Formula	Case	Functional	Remark	Equilibrium charge state over the entire bandgap of amorphous InGaZnO₄ [e]
silicon on the gallium site near the interface of a-SiO₂ on a-InGaZnO₄	at a depth of 3.7 Å in amorphous InGaZnO₄ from interface 2, 5-fold coordinated by O	DFT-HSE06	one site in one model; shallow levels aren't counted	1